Simulation summary

[an optimally tuned hybrid (PBE-based)] BaGe₆N₈ [Imm2]: tuned share of exact exchange at short range = 20.8 %, spread of the Wannier function that it's tuned on = 1.68 Å²
[an optimally tuned hybrid (PBE-based)] SrYScTe₄ [P2/m]: tuned share of exact exchange at short range = 36.2 %, spread of the Wannier function that it's tuned on = 3.18 Å²
[an optimally tuned hybrid (PBE-based)] In₃AlP₄ [P4̄3m]: tuned share of exact exchange at short range = 23.2 %, spread of the Wannier function that it's tuned on = 3.41 Å²
[an optimally tuned hybrid (PBE-based)] defect chalcopyrite cadmium gallium telluride: tuned share of exact exchange at short range = 29.7 %, spread of the Wannier function that it's tuned on = 3.80 Å²
[an optimally tuned hybrid (PBE-based)] Sr(SH)Br [P6₃mc]: tuned share of exact exchange at short range = 41.5 %, spread of the Wannier function that it's tuned on = 2.05 Å²
[an optimally tuned hybrid (PBE-based)] Mg₅Te₄S [I4̄m2]: tuned share of exact exchange at short range = 45.0 %, spread of the Wannier function that it's tuned on = 2.76 Å²
[an optimally tuned hybrid (PBE-based)] Na₃AlAs₂ [Ibam]: tuned share of exact exchange at short range = 31.9 %, spread of the Wannier function that it's tuned on = 3.32 Å²
[an optimally tuned hybrid (PBE-based)] CsAs₅S₈ [Cm]: tuned share of exact exchange at short range = 22.0 %, spread of the Wannier function that it's tuned on = 2.28 Å²
[an optimally tuned hybrid (PBE-based)] Ga₃SiCN₃ [Pmn2₁]: tuned share of exact exchange at short range = 24.6 %, spread of the Wannier function that it's tuned on = 2.26 Å²
[an optimally tuned hybrid (PBE-based)] rhombohedral perovskite BiAlO₃: tuned share of exact exchange at short range = 23.6 %, spread of the Wannier function that it's tuned on = 1.65 Å²
[an optimally tuned hybrid (PBE-based)] chalcopyrite-type zinc silicon diphosphide: tuned share of exact exchange at short range = 23.5 %, spread of the Wannier function that it's tuned on = 2.97 Å²
[an optimally tuned hybrid (PBE-based)] YIn(PO₄)₂ [I4̄m2]: tuned share of exact exchange at short range = 32.6 %, spread of the Wannier function that it's tuned on = 0.87 Å²
[an optimally tuned hybrid (PBE-based)] CaTa2O6 [Pnma]: tuned share of exact exchange at short range = 24.7 %, spread of the Wannier function that it's tuned on = 1.10 Å²
[an optimally tuned hybrid (PBE-based)] Ag2ZnSiTe4 [I-4]: tuned share of exact exchange at short range = 31.9 %, spread of the Wannier function that it's tuned on = 3.14 Å²
[an optimally tuned hybrid (PBE-based)] Zn(C2H5N5)(CO3) [Pna21]: tuned share of exact exchange at short range = 38.6 %, spread of the Wannier function that it's tuned on = 4.66 Å²
[an optimally tuned hybrid (PBE-based)] Cu₂Al₂Te₃S [C2]: tuned share of exact exchange at short range = 32.8 %, spread of the Wannier function that it's tuned on = 3.11 Å²
[an optimally tuned hybrid (PBE-based)] perovskite calcium zirconium sulfide [Pnma]: tuned share of exact exchange at short range = 25.6 %, spread of the Wannier function that it's tuned on = 2.47 Å²
[an optimally tuned hybrid (PBE-based)] LaCuTeS [P2₁/c]: tuned share of exact exchange at short range = 27.8 %, spread of the Wannier function that it's tuned on = 3.55 Å²
[an optimally tuned hybrid (PBE-based)] ScSbS₃ [P2₁/m]: tuned share of exact exchange at short range = 26.8 %, spread of the Wannier function that it's tuned on = 2.15 Å²
[an optimally tuned hybrid (PBE-based)] AgGa₅S₈ [P4̄2m]: tuned share of exact exchange at short range = 30.0 %, spread of the Wannier function that it's tuned on = 2.03 Å²
[an optimally tuned hybrid (PBE-based)] ZrSi₂O₆ [C2/c]: tuned share of exact exchange at short range = 32.9 %, spread of the Wannier function that it's tuned on = 0.96 Å²
[an optimally tuned hybrid (PBE-based)] MgCdO₂ [R3̄m]: tuned share of exact exchange at short range = 24.4 %, spread of the Wannier function that it's tuned on = 1.59 Å²
[an optimally tuned hybrid (PBE-based)] Mg₄Te₃Se [P4̄m2]: tuned share of exact exchange at short range = 44.4 %, spread of the Wannier function that it's tuned on = 2.80 Å²
[an optimally tuned hybrid (PBE-based)] copper(I) tetracyanoborate [P4̄3m]: tuned share of exact exchange at short range = 24.9 %, spread of the Wannier function that it's tuned on = 1.68 Å²